Simulation summary

We ran DFT-HSE06 on Zn₂As₂O₇ (C2/m) and found that its calculated lowest direct bandgap is 4.68 eV and its calculated E_g^SOC is 4.21 eV.
When ZrNiAl-type RuHfP is calculated with DFT-r2SCAN, the density is 11.55 g/cc, the ΔE vs. competing phases is 14 meV per atom, the cohesive energy is 6.49 eV/atom and the electronic density of states at the Fermi level N(E_F) is 0.70 per eV per atom.